| compound | symmetry | system | functional | remark | result |
|---|---|---|---|---|---|
| C (carbon) | Fd-3m | glide on (110) with slip vector 1/2[1-10] | DFT (r2SCAN) | not checked against measurements | γus (normal relaxation only) 12239 mJ/m²; fractional slip displacement at the energy maximum, relaxed only along the plane normal 0.5; ideal shear strength (atoms relaxed only normal to the slip plane) 172.75 GPa |
| reduced-density amorphous InGaZnO4 (ρ = 5.24 g cm⁻³) | - | Zn atom (neighbours O at 1.90, 1.92 and 1.93 Å; H at 1.79 Å; nearest metal In at 2.94 Å; 1.79 Å from the defect) at interstitial H (charge -1; as H on metal; nearest metals Zn at 1.8 Å, In at 1.9 Å, In at 2.8 Å, Ga at 2.8 Å and In at 3.1 Å) | HSE06 on r2SCAN geometries | such values missed their lab check; a learned potential made the glass; usually not the lowest form at this charge | ⁶⁷Zn quadrupole coupling constant (C_Q) 29.7 MHz; ηQ 0.45 |
| bixbyite indium(III) oxide | Ia-3 | Zn at the In position, charge +1, spin 1, on the In site with 6 O at a mean 2.19 Å, about C2 symmetry, nucleus: In with 6 O at 2.13 to 2.29 Å, 4.79 Å from the atom with the most spin, mean of 2 alike | PBEsol on HSE06 geometries | a lower, rearranged state exists; the sign means little, as η is near 1 | indium-115 quadrupole coupling constant eQV_zz/h -93.9 MHz |
| the aqueous cleavage of the Ge-H bond of Ge(GeH3)(OH)2-H (a cluster model of germanium) by F⁻ | - | 3 further explicit waters, etchant at 1 mol/L, associative path | LC-ωPBE-D3(BJ)/SMD//B3LYP-D4 | this method missed its lab check | Gibbs energy change ΔG for forming the prereaction complex from the separated reactants at 25 °C 33.3 kJ/mol; Gibbs energy of activation Δ‡G for TS1 measured from the isolated reactants (formation of the Ge-F bond, 25 °C) 54.2 kJ/mol; Gibbs free energy of the first intermediate (adduct) relative to the separated reactants at 25 °C 51.3 kJ/mol; G(TS2) − G(separated reactants) for the Ge–H bond-breaking step at 25 °C 142.2 kJ/mol; Gibbs free energy of the second intermediate (bond cleaved, new group on the central atom) relative to the separated reactants at 25 °C 142.4 kJ/mol; ΔG(TS3, 2 H transfers) vs. separated reactants at 25 °C 154.1 kJ/mol |
| the aqueous equilibrium [TeOF4(OH)]⁻ + HF ⇌ [TeOF5]⁻ + H2O | - | - | PBE0-D3(BJ)/SMD//B3LYP-D4 with 12 explicit outer waters | not checked against measurements, and ωB97M-V/SMD's mean absolute error on binding constants is 1.8 log units | decimal logarithm of the equilibrium constant K at 25 °C -4.8 |
| monoclinic zirconium dioxide | P2_1/c | N at the O position, lowest formation energy configuration for each q | DD-r2SCAN | the supercell may bias an open shell's anisotropy; not checked against measurements | lowest principal value of the elastic dipole tensor for q = +2, EF = E_VBM (positive = expansive) 0.1 eV; elastic dipole tensor, middle principal component, q = +2, EF at VBM, positive if the defect expands the lattice 4.3 eV; P_max(q = +2, EF = E_VBM), largest eigenvalue of the elastic dipole tensor (positive = expansion) 9.6 eV |
| Ru(C6H6)(tmm) adsorbed on Ru(0001) precovered with 12.6 O per nm² | - | 1.59 nm² cell, tmm: trimethylenemethane | rev-vdW-DF2 | includes a transfer of charge that depends on the cell, and is probably overstated | max. Ru-C bond length (adsorbate) 2.30 angstrom; maximum C-C bond length within the adsorbate 1.44 angstrom |
| TiSi (titanium monosilicide) | Pnma | Ti antisite on the Si site | DFT (r2SCAN) | - | defect relaxation volume (96-site supercell) 7.7 Å^3; Bader net charge of the titanium atom in the antisite defect 0.44 e; local magnetic moment on the Ti antisite atom 0.80 μB |